DFT results

TaF4* → TaF3* + F* on the N-terminated ε-TaN(10-11) surface
functional: rev-vdW-DF2
breaking Ta-F bond distance at the TS: 2.55 angstrom
imaginary frequency of the transition state (magnitude, rigid slab): 134 cm^-1
Q_ads^TS (Bader, net): -0.55 e
ΔZPE‡ (forward): -0.03 eV